At the PBE level, cubic Li3Ag in Fm-3m, cubic shows a ΔE_f of -0.16 eV/atom.

According to r²SCAN+D3(BJ)-ATM, rock-salt TiN in Fm-3m (-2% uniaxial strain along [001]) has a lowest optical phonon frequency at Γ (imaginary shown as negative) of 520.7 cm-1.

At the PBE level, LiNbO3 in C2/m (+1.6% uniaxial strain along [100]) (remark: doubtful) shows an electron band mass of 2.42 m_e.

According to PW91, hexagonal RhCo in P-6m2, hexagonal (remark: doubtful: it includes the strain energy of another functional's geometry) has a relative energy E_rel (reference: P63/mmc ordering) of -3.265 meV/atom.

According to rev-vdW-DF2, TlSe-type InGaTe2 has a total energy with respect to the P3m1 structure of -2.05 meV/atom.

According to LAK, monoclinic AlSbP2Br2 in P2/m, monoclinic (pressurized to 2 GPa) has a DOS near E_F (about ±0.2 eV) of 0.193 states/eV per atom.

According to PBEsol, HfZrCr4N6 in P3m1 (on the lattice of HfZrTi4N6) (remark: doubtful) has a DOS near E_F (about ±0.4 eV) of 0.841 states/eV per atom.

According to LDA, tetragonal SrCdF4 in P4/mmm, tetragonal has a calculated lowest direct bandgap of 3.985 eV.

At the LDA level, cubic Pb2YNbO6 in Fm-3m, cubic (fixed Ba2YNbO6 cell) shows a calculated band gap of 2.19 eV.

At the PBE0@PBE level, rhombohedral LiLuO2 in R-3m, rhombohedral shows a calculated band gap of 7.22 eV.

According to SCAN, hexagonal YFeO3 in P6_3/mmc, hexagonal (+4.5% biaxial (0001) strain at constant perpendicular cell length) (remark: not the ground state) has a magnetization M of 1.00 μ_B/atom.

At the PET-MAD-S 1.6 (machine-learned potential) level, rhombohedral Hf2Mo3C5 in R-3m, rhombohedral (biaxial ε_∥ = +2%, (0001) plane) shows a mean atomic volume of 11.3 Å³ per atom.

According to EAM (force field), B2 CoAl (remark: without LO-TO splitting) has a maximum zone-center phonon frequency (no LO-TO splitting) of 293 cm-1.

At the PBE level, rhombohedral InAlO3 in R-3c, rhombohedral shows a cell length a of 5.230 Å, a cell parameter along the c axis of 13.02 Å, a D_calc of 6.131 g/cc and an average nearest-neighbor distance of 1.964 Å.

According to PBE, tetragonal Ba3NiP2O in P4/mmm, tetragonal has a calculated band gap of 0.00 eV.

At the PBE level, HfGeZr2S8 in C222 shows a ΔE_f of -1.06 eV/atom.